First-principles data

[r²SCAN] BaSrIn4 in #187: average volume per atom = 31.5 Å³ per atom
[r²SCAN] Sr2AuGeSi2 in #69 (remark: metallic, and in good metals electrons carry most of the heat): Pugh's ratio B/G = 1.34, longitudinal speed of sound = 4.78 km s⁻¹, vt = 2.92 km s⁻¹, average elastic wave velocity vm = 3.23 km s⁻¹, TD = 333 K, lower limit of lattice thermal conductivity = 0.71 W/m-K
[r²SCAN] Zr3Rh4Ge4 in Immm: reflectivity for light of wavelength 450 nm = 50 %, reflectivity for light of wavelength 550 nm = 54 %, reflectivity for light of wavelength 633 nm = 53 %, reflectivity for light of wavelength 650 nm = 53 %
[r²SCAN] IrGa2Sn in Cmcm: ρλ product along the least favorable axis = 23.0 ×10⁻¹⁶ Ω m²
[r2SCAN+rVV10] Ba4Ge3S9Cl2 in #173: shear modulus of elasticity = 13.1 GPa, E = 34.2 GPa, ν = 0.30, crystal density = 3.74 g/cm³, incompressibility K = 28.9 GPa, elastic anisotropy (universal index) = 0.24
[r²SCAN] Ag5Au4Zn2 in #10: average volume per atom = 17.1 Å³ per atom
[r²SCAN] Pt12Ga3Ge in #123: interband imaginary permittivity ε″ at 3 eV = 20, interband imaginary permittivity ε″ at 5 eV = 6.6
[r2SCAN+rVV10] C6H6BrNO2 in #14: ΔEf = -0.36 eV atom⁻¹
[r2SCAN+rVV10] Na2Pu2TiSe6 in #12: electronic density of states at the Fermi level N(EF) = 0.037 per eV per atom
[r2SCAN+SOC] Bi2ZnO4 in C2/m: hole-band spin splitting = 0.00 meV, valence-band linear Rashba/Dresselhaus spin-splitting coefficient = 0.00 eV Å, conduction band spin-splitting energy = 0.00 meV, linear spin-splitting coefficient of the conduction band = 0.00 eV Å
[r²SCAN] Ca2AlTiSi2O9F in #2: mean Bader atomic volume of calcium = 11.7 Å³, mean Bader atomic volume of aluminum = 3.1 Å³, mean Bader atomic volume of titanium = 6.7 Å³, mean Bader atomic volume of silicon = 2.8 Å³, mean Bader atomic volume of oxygen = 14.2 Å³, mean Bader atomic volume of fluorine = 11.3 Å³
[r²SCAN] SrNi2Ga5 in #71: K0 = 80 GPa
[r²SCAN] Sr2Rh3IrGa4 in P-4m2: distance between the nearest rhodium and gallium atoms = 2.49 Å, distance between the nearest iridium and gallium atoms = 2.50 Å, distance between the nearest strontium and rhodium atoms = 3.24 Å
[r²SCAN] Rb2Sn(PO4)2 in P-3: E above hull = 0.0 meV/atom, atomization energy per atom = 4.98 eV atom⁻¹, crystal density = 3.79 g/cm³, formation enthalpy with spin-orbit coupling = -2.348 eV atom⁻¹
[r2SCAN shifted to the HSE06 gap+SOC] Ba2BiAlSe5 in Cmc21: refractive index in the long-wavelength limit = 2.71, clamped-ion dielectric permittivity ε(∞) = 7.33, RI at 589 nm = 3.27, long-wavelength Δn = 0.117, Δn at 589 nm = 0.262, direct absorption onset at α = 1 μm⁻¹ = 2.08 eV
[r²SCAN] Sc2PtAuGa4 in #38: K0 = 123 GPa
[r²SCAN] YAmN2 in #166: Am-projected spin moment magnitude from a calculation with spin-orbit coupling = 5.30 Bohr magnetons, N-projected spin moment magnitude from a calculation with spin-orbit coupling = 0.19 Bohr magnetons, total spin moment M_spin with spin–orbit coupling (SOC) = 5.82 μB per formula unit
[r²SCAN] Sc2O2Se in P-3m1: abs(CQ) for O = 1.31 MHz, O NQR frequency ν_NQR (highest line) = 0.392 MHz, EFG tensor eigenvalue Vzz for Se = 7.23 ×10²¹ V/m², selenium electric field gradient (EFG) asymmetry parameter = 0.00
[HSE] CaPd3S4 in #223: calculated E_gap = 0.00 eV
[r2SCAN+rVV10] Rb2VTeSe2 in #12: ΔEf = -1.12 eV atom⁻¹
[r²SCAN] K2U7O22 in #55: mean Bader atomic volume of potassium = 21.7 Å³, mean Bader atomic volume of uranium = 14.7 Å³, mean Bader atomic volume of oxygen = 15.6 Å³
[r2SCAN+rVV10] ErW(CN)8·4H2O in #129: energy offset ΔE to the next same-spin valence band = 0.00 eV
[r2SCAN+rVV10] C10H5Cl4NS2 in #4: elastic constant C44 = -0.1 GPa, elastic constant C55 = 7.0 GPa, elastic constant C66 = 2.5 GPa, elastic constant C15 = 4.1 GPa, elastic constant C25 = -1.3 GPa, elastic constant C35 = 1.9 GPa
[r2SCAN+rVV10] Ba2Cd2P3 in #12: conduction-band density-of-states effective mass = 0.59 m_e, effective density of states for electrons at T = 300 K = 1.1e+19 cm^-3, splitting between the lowest and second-lowest conduction bands = 0.16 eV, hole effective mass = 0.51 m_e, effective hole mass for density of states calculations = 1.2 m_e, effective density of states in the valence band at 300 K = 3.4e+19 cm^-3